r²SCAN + defect scattering theory predicts that Co$_\text{Ni}$ in AlNi (Pm$\bar{3}$m, No. 221) (remark: not checked against measurements; it's magnetic in only some functionals) has a residual resistivity increase per at.% of defects, dilute limit of 1.92 μΩ cm per at.%.
r²SCAN with HSE06 band edges gives C$_\text{O}$ in rutile (TiO$_2$) (in the growth that favours it most, with chemical potentials relative to the elements of 0 eV for C and -3.71 eV for O) (remark: not checked against measurements) a formation energy (charge +4, Fermi level at VBM) of -6.89 eV, a formation energy (charge 0, Fermi level at VBM) of 3.90 eV, a formation energy (charge -1, Fermi level at VBM) of 6.07 eV and a formation energy (charge -2, Fermi level at VBM) of 8.24 eV.
HSE06-D3(BJ)//r²SCAN+rVV10 predicts that the reaction MoOCl4 → MoOCl3* + Cl* on dried amorphous SiO$_2$ surface exposing strained Si sites (free OH density 1.4 nm⁻²) (1.45 nm² cell) (remark: not checked against measurements; one patch of a glass that a learned potential made; the slab has a lower form) has a reaction energy with the products still adsorbed, referenced to the separated reactants of -3.27 eV.
LAK predicts that ZrNiAl-type SnPdLa (r2SCAN structure) has a ballistic-limit conductance per cross-sectional area, current crossing the (0001) plane of 0.219 ×10¹⁵ S/m², a ballistic-limit conductance per cross-sectional area, current crossing the (10$\bar{1}$0) plane of 0.103 ×10¹⁵ S/m², a ballistic-limit conductance per cross-sectional area, current crossing the (11$\bar{2}$0) plane of 0.103 ×10¹⁵ S/m² and a ballistic-limit conductance per cross-sectional area, current crossing the (10$\bar{1}$1) plane of 0.205 ×10¹⁵ S/m².
rev-vdW-DF2 predicts that substitutional nitrogen on the sulfur sublattice of a suspended 2H-MoS$_2$ monolayer at 2% compressive biaxial strain (remark: not checked against measurements) has a formation energy of the neutral defect, referenced to N$_2$ gas and α-S of 1.70 eV.
hybrid DFT (HSE06) gives an O vacancy close to the o-Hf$_{0.5}$Zr$_{0.5}$O$_2$(100)/a-SiO$_2$ heterointerface (5.7 Å into the orthorhombic Hf0.5Zr0.5O2 from interface 2, at a site bonded to 2 Hf + 1 Zr) (remark: one site in one model; a metastable level; the defect moves or rebonds away from this site; a nearby site is lower; a lower state of another sort isn't counted; this method missed its lab check) a position of the +2/+1 level above the valence-band top of orthorhombic Hf$_{0.5}$Zr$_{0.5}$O$_2$ of 5.18 eV, a transition level below conduction band of orthorhombic Hf0.5Zr0.5O2 (+2/+1) of 0.39 eV, a (+2/+1) charge transition level above the a-SiO$_2$ VBM of 5.55 eV and a trap level (+2/+1) below E$_C$ of a-SiO$_2$ of 1.93 eV.
ωB97M-V//ωB97X-D3(BJ) gives gas-phase fragmentation of the SnH$_3$(CF$_3$)⁻ anion to SnH$_2$(CF$_3$)⁻ and atomic hydrogen (remark: not checked against measurements) a ΔE of dissociation at 0 K of 0.85 eV.
LAK on r²SCAN geometries gives an O atom (bonded to 3 In and 1 Zn at 2.01 to 2.28 Å) in amorphous mixed oxide of indium, gallium and zinc in the atomic proportions 3:1:1 (defect-free, quenched sample 3) (remark: such values missed their lab check; a learned potential made the glass) a nuclear quadrupole coupling constant C_Q of ¹⁷O of -2.86 MHz.
rev-vdW-DF2 gives an ordered monolayer of the amine C6H7N (R-NH2 → RNH2*, R = phenyl) on bare monoclinic HfO2(001) (2.53 molecules per nm², 2 per cell) (remark: this kind of calculation missed its lab check; includes a rearrangement of the surface) a monolayer height, measured from the uncoated surface's highest atom to the molecules' highest atom with H omitted of 4.3 Å.
r²SCAN+rVV10 with HSE06 band edges gives Cr$_\text{B}$ in h-BN (remark: this method missed its lab check on levels) a zero-phonon line for electron capture in charge state +1 of 3.30 eV, a relaxation energy E$_{rel}$ (electron capture, initial charge +1) of 0.54 eV, an average phonon energy for electron capture in charge state +1 of 113 meV, a lower-bound estimate of the Huang–Rhys parameter S for electron trapping in charge state +1 of 4.8, a classical barrier height E$_b$ for radiationless electron capture at defect charge +1 of 3.49 eV and a full width at half maximum of the emission band at room temperature for electron capture at charge +1 of 0.59 eV.
RPBE gives Mn atom migration along the coincidence-matched Cu(111)/TiN(111) heterointerface with N-terminated TiN (matched at 4:3 surface cells, rotated by 30°, TiN strained by -2.4% and -2.4%) (remark: the same calculation in r2SCAN missed its lab check; an idealized interface) a segregation energy referenced to the solute's lowest-energy site in bulk Cu (negative values favor segregation) of -0.82 eV.
ωB97M-V//ωB97X-D3(BJ) gives dissociative electron capture by gaseous RuO(OH) to form the RuO⁻ anion and neutral OH (remark: not checked against measurements; a ground state's spin is unsure) a thermochemical threshold E$_{th}$(0 K) of 2.55 eV.
harmonic transition-state theory on r²SCAN+rVV10//rev-vdW-DF2 predicts that dissociation of adsorbed CHNH$_2$ into adsorbed CNH$_2$ and an adsorbed H atom on Si-terminated PtSi(011) (axes b < a < c) (remark: the same calculation in rev-vdW-DF2 missed its lab check on barriers) has a log10 of the forward rate constant in s⁻¹ at 200 °C of -4.2, a log10 of the forward rate constant in s⁻¹ at 300 °C of -1.2 and a log10 of the forward rate constant in s⁻¹ at 400 °C of 0.9.
DFT (r2SCAN) gives a Ga atom (neighbours O at 1.87, 1.89, 1.91, 1.93 and 2.00 Å; nearest metal Ga at 2.84 Å; 2.24 Å from the defect) at an O vacancy (charge +2; the missing O was bonded to 1 In and 2 Ga; nearest metals In at 2.2 Å, Ga at 2.2 Å, Ga at 2.3 Å, In at 3.4 Å and Zn at 3.4 Å) in amorphous In-Ga-Zn oxide (In:Ga:Zn = 2:3:1) (remark: such values missed their lab check; a learned potential made the glass) a ⁷¹Ga quadrupole coupling C_Q (eQV_zz/h) of 17.7 MHz and a η (EFG) of 0.34.
r²SCAN+rVV10 gives an S atom (bonded to O and Al of the surface; accepting an H bond from O) of reacted atomic S (turned into HOS (with OH from the slab, on Al)) on amorphous Al2O3 with 7.2 OH per nm² (coverage 0.90 per nm²) (remark: one small patch, and a learned potential made the glass; the surface is metastable, as it has a lower form; other products may be lower) a distance from adsorbate S to the bonded surface O atom of 1.71 Å, a distance from adsorbate S to the bonded surface Al atom of 2.25 Å, a H-bond distance as acceptor, measured to the H on the donor O of 2.25 Å and a z − z(top heavy atom of the adsorbate-free surface) of 0.1 Å.
a collision-limit estimate on PBE0-D3(BJ) gives the gas-phase reaction RhCp(CO)(PH3) → RhCp(CO) + PH3 (remark: not checked against measurements; a ground state's spin is unsure) a log10 k$_∞$ (s⁻¹), upper bound, 200 °C of -4.5, a log10 k$_∞$ (s⁻¹), upper bound, 300 °C of -0.6 and a log10 k$_∞$ (s⁻¹), upper bound, 400 °C of 2.2.